Within DFT-HSE06, Al4NAs2Sb (I-4) is found to have a calculated smallest direct gap of 0.819 eV.
Within DFT-PBEsol, CuSc2AsS2 (No. 119) is found to have a lowest optical phonon at the zone centre (negative if imaginary) of 23.40 cm⁻¹.
Within DFT-PBEsol, BaYAgSe3 (No. 63) is found to have an elastic Debye temperature of 228.3 K.
ordered Mg0.25Cd0.75O (No. 215) was studied in MACE-MPA-0+D3(BJ) (machine-learned potential), where its lowest optical phonon at the zone centre (negative if imaginary) equals 73.06 cm⁻¹.
Within DFT-r2SCAN, δ′-dititanium nitride (-3% equibiaxial strain in (100)) is found to have a lowest optical phonon at the zone centre (negative if imaginary) of 222.4 cm⁻¹.
Within DFT-PBEsol, Be2Si2Bi3Sb (No. 5) is found to have a volume of 26 Å³/atom.
Within SOGGA, IrPdCuGa (No. 216) (+2% equibiaxial strain in (001)) is found to have a lowest optical phonon at the zone centre (negative if imaginary) of 139.5 cm⁻¹.
Within SG4, ordered HgSe0.75Te0.25 (No. 160) (remark: without LO-TO splitting) is found to have a top optical phonon of 172 cm-1.
Within HISS, MgSnCu4 (F-43m) is found to have a density of states within about 0.2 eV of the Fermi level of 0.115 states/eV per atom.
Within r2SCAN+D3(BJ), WZrMo2S8 (No. 187) is found to have an energy of formation of -1.1 eV/atom.
ordered AlTe0.5Se0.5 (No. 160) was studied in DFT (LDA), where its volume equals 27 Å³/atom.
CsRbNa2S2 (No. 99) was studied in PBEsol+D4, where its static permittivity equals 9.
Ta2HfMoP4 (No. 25) was studied in DFT-r2SCAN (remark: doubtful), where its phonon-limited resistivity at 300 K equals 40 μΩ cm.
ZrCu2Zn (Fm-3m) was studied in DFT-PBEsol (remark: without LO-TO splitting), where its top optical phonon equals 224 cm-1.
Within DFT-PBEsol, AgHg2GaS4 (No. 121) ((001) biaxial strain, ε_∥ = +2%, ε_⊥ = 0) is found to have a lowest optical phonon at the zone centre (negative if imaginary) of 31.24 cm⁻¹.
dihafnium nitride (No. 58) was studied in DFT (LDA), where its calculated band gap equals 0.0 eV.
Within DFT-PBEsol, TaPt (Amm2) (remark: without LO-TO splitting) is found to have a top optical phonon of 175 cm-1.
Within BEEF-vdW, Co8Al3C (No. 89) is found to have a density of states within about 0.4 eV of the Fermi level of 1.091 states/eV per atom, a spin polarisation near the Fermi level of -62.89 % and a largest spin moment on one atom of 1.221 μB.
Within DFT-HSE06, Al3InP3Sb (No. 25) is found to have a density of 3.590 g/cm³, a mean distance to the nearest neighbour of 2.422 Å, a lattice constant a of 4.061 Å, a lattice constant b of 8.122 Å, a lattice constant c of 5.756 Å and a mean distance from In to its 4 nearest neighbours of 2.561 Å.
Within HISS, MnPdNi2 (No. 123) is found to have a density of states within about 0.2 eV of the Fermi level of 0.218 states/eV per atom, a spin polarisation near the Fermi level of -27.72 % and a largest spin moment on one atom of 4.471 μB.
Within DFT-r2SCAN, Cs2PbMnBr6 (No. 164) is found to have a net moment of 0.5 μB/atom.
Within DFT-r2SCAN, Rb2LaYTe4 (No. 10) is found to have a mean distance from Rb to its 6 nearest neighbours of 3.675 Å.
Mg2Cd4ZnTe7 (No. 160) was studied in DFT-r2SCAN (remark: doubtful), where its lattice thermal conductivity along the c axis at 300 K equals 3.777 W/(m K).
Within DFT-PBEsol, AuBiO4 (No. 82) (remark: without LO-TO splitting) is found to have a top optical phonon of 576 cm-1.
Mg2CuAu4 (No. 139) was studied in DFT-PBEsol (remark: doubtful), where its density of states within about 0.2 eV of the Fermi level equals 0.327 states/eV per atom.
Ta2V3 (Fmmm) (at 8 GPa) was studied in DFT-r2SCAN, where its lowest optical phonon at the zone centre (negative if imaginary) equals 59.01 cm⁻¹.
Within DFT-PBEsol, Y5Pb2O12 (No. 12) (at the lattice parameters of Y5Ge2O12) is found to have a density of states within about 0.4 eV of the Fermi level of 0.725 states/eV per atom.
As measured, CdIn2S4 (Fd-3m) has a density of 5 g/cm³. CdIn2S4 (I-42m) was studied in DFT-r2SCAN, where its lattice constant a equals 5.587 Å, its lattice constant c equals 11.65 Å, its density equals 4.295 g/cm³, its mean distance to the nearest neighbour equals 2.492 Å, its shortest distance from In to its first shell of neighbours equals 2.483 Å and its longest distance from In to its first shell of neighbours equals 2.483 Å.
Ba3La4O9 (No. 155) was studied in DFT-PBEsol, where its energy of formation equals -3.1 eV/atom.
LaAgCdSb2 (P3m1) was studied in DFT-r2SCAN, where its volume equals 29 Å³/atom.
Cd2Sn2SSe2Te (Pmm2) was studied in DFT-PBEsol, where its energy of formation equals -0.4 eV/atom.
Within DFT-PBEsol, Ti2HfC (No. 194) is found to have a calculated band gap of 0.0 eV.